cesium potassium gold arsenide Cs3KAu2As2 (Pm, no. 6); r²SCAN (remark: doubtful); static permittivity 12.7
baddeleyite-type TiO2 (P21/c, no. 14); r²SCAN; static permittivity 26.4; vs expt.: TiO2 (rutile, P42/mnm): static permittivity = 173 (single crystal, along the principal crystal axis)
Ge1 O3 Zn1 (Amm2, no. 38), uniaxial ε_[010] = +2.4%, ε⊥ = 0; r²SCAN; static permittivity 6.7
sodium gold carbide NaAuC2 (P-6m2, no. 187); r²SCAN; static permittivity 6.2
ilmenite CdSnO3 (R-3), -0.75% uniaxial strain along [11-20]; PBEsol (remark: doubtful); static permittivity 12.7
pyrite-type SiN2, +1.2% biaxial strain parallel to (001); r²SCAN; static permittivity 11.1
Br1 Ca1 O6 Tl1 (P312, no. 149), cell parameters taken from CaTlO6I; r²SCAN (remark: doubtful); static permittivity 16.5
strontium cadmium lead telluride Sr2CdPbTe4 (P2/m, no. 10); PBEsol (remark: doubtful); static permittivity 28.0